First-principles data

| Crystal | Case | Theory | Remark | Result |
|---|---|---|---|---|
| bare ruthenium(0001) | reaction Ru(dmbd)(CO)3 → Ru(dmbd)(CO)3* (between the inhibitors; Ru(dmbd)(CO)3 = tricarbonyl(2,3-dimethylbutadiene)ruthenium) at a full inhibitor layer of (dimethylamino)trimethylsilane (bound by SiMe3(NMe2) → SiC5H14N* + ½ H2; 1.9 per nm²), 1.57 nm² supercell | r2SCAN+rVV10 | not checked against measurements; the inhibitors move aside, over an unknown barrier; the top may be a constrained point on the way into the layer | transition-state energy referenced to the reactants at infinite separation 0.67 eV; E$_{TS}$ − E$_{IS}$, with the adsorbed state as initial state (IS) 1.23 eV |
| silicon-rich hydrogenated amorphous silicon nitride (SiN:H) with 13% H (modelled as Si52N56H16) | reaction Si-N + H2 → Si-H + H-N of one molecule with one Si-N bond, at one 1.85 Å bond picked for a low transition state, with the attacked Si bonded to 4 N, and the leaving N to 3 Si at angles of 110° and 131° to the bond | r2SCAN+rVV10 | barely checked against measurements; the glass is a bond-switching model; probably about 0.2 eV too low, to judge by coupled cluster on molecules | E(TS) − E(free molecule) − E(empty glass) 1.21 eV; activation energy relative to the molecule's lowest-energy state next to the bond 1.32 eV |
| bare Si(001)-(2×1) surface with rebonded SB steps | reaction GeCl2(g) → GeCl2* (addition to dangling bonds; the Ge atom bridges the two sites) at the two atoms of the upper terrace's last dimer (bare Si and bare Si), 4.73 nm² surface cell | HSE06-D3(BJ)//r2SCAN+rVV10 | r2SCAN+rVV10 missed its lab check on barriers; a lower path may exist; other bonds change too; the steps were kept buckled, though a level form with spins is lower in some methods | apparent barrier referenced to separated reactants -1.19 eV; E$_{a}$,rev 0.62 eV |
| amorphous SiO2 with 4.1 OH per nm² | reaction [C6H5O3P]H* + MoCl5 → [C6H5O3P]MoCl4* + HCl at a full inhibitor layer of phenylphosphonic acid (bound by PhPO3H2 + OH* → PC6H6O3* + H2O; 3.4 per nm²), 1.45 nm² cell | HSE06-D3(BJ)//r2SCAN+rVV10 | not checked against measurements; from a constrained structure, not a true saddle; one patch of a glass that a learned potential made; the products lie above the transition state; the slab has a lower form | transition-state energy referenced to the reactants at infinite separation 0.08 eV |
| amorphous HfO$_{2}$ surface with an OH density of 6.7 nm⁻² | reaction Hf(NMe2)4 → HfC8H24N4(H)* (in which the surface's O-H bond parts, with what it took from the surface in brackets; Hf(NMe2)4 = tetrakis(dimethylamido)hafnium) at a full inhibitor layer of acetylacetone (enol) (bound by Hacac + OH* → C5H7O2* + H2O; 3.3 per nm²), 1.19 nm² supercell | HSE06-D3(BJ)//r2SCAN+rVV10 | not checked against measurements; one patch of a glass that a learned potential made | transition-state energy referenced to the reactants at infinite separation 0.33 eV; E$_{TS}$ − E$_{IS}$, with the adsorbed state as initial state (IS) 1.14 eV; ΔE$_{TS}$, inhibited minus uninhibited surface, each at its best site 2.81 eV; reaction energy with the products still adsorbed, referenced to the separated reactants -0.44 eV |
| TiN (100), bare | reaction RuCp2 → C10H9Ru* + H* (by C-H scission, on the surface's metal atoms; RuCp2 = bis(cyclopentadienyl)ruthenium) at a full inhibitor layer of butanethiol (bound by BuSH → C4H9S* + ½ H2; 5.6 per nm²), less one molecule per cell,, 1.78 nm² supercell | r2SCAN+rVV10 | not checked against measurements; from a constrained structure, not a true saddle; the reference layer relaxed to a lower form | transition-state energy referenced to the reactants at infinite separation 3.59 eV; E$_{TS}$ − E$_{IS}$, with the adsorbed state as initial state (IS) 4.13 eV; ΔE$_{TS}$, inhibited minus uninhibited surface, each at its best site 2.85 eV |
| hydroxylated m-ZrO$_{2}$($\bar{1}$11) surface (4.5 bridging OH/nm²) | reaction O-H* + HfCl4 → O-HfCl3* + HCl at a full inhibitor layer of (dimethylamino)trimethylsilane (bound by SiMe3(NMe2) + H* → SiC3H9* + C2H7N; 3.0 per nm²), less one molecule per cell,, 1.33 nm² supercell | rev-vdW-DF2//r2SCAN+rVV10 | not checked against measurements | transition-state energy referenced to the reactants at infinite separation -1.11 eV; E$_{TS}$ − E$_{IS}$, with the adsorbed state as initial state (IS) 0.62 eV; ΔE$_{TS}$, inhibited minus uninhibited surface, each at its best site 0.84 eV; reaction energy with the products still adsorbed, referenced to the separated reactants -1.54 eV; reaction energy from the separated reactants to the separated products -1.27 eV |
| bare tungsten(110) | reaction HfCp(NMe2)3 → C11H22HfN3* + H* (by C-H scission; HfCp(NMe2)3 = (cyclopentadienyl)tris(dimethylamido)hafnium) at a full inhibitor layer of N,N-dimethylaniline (bound by PhNMe2 → C8H10N* + ½ H2; 2.0 per nm²), 1.48 nm² supercell | optB88-vdW//r2SCAN+rVV10 | not checked against measurements | transition-state energy referenced to the reactants at infinite separation 0.65 eV; E$_{TS}$ − E$_{IS}$, with the adsorbed state as initial state (IS) 1.75 eV; ΔE$_{TS}$, inhibited minus uninhibited surface, each at its best site 3.17 eV |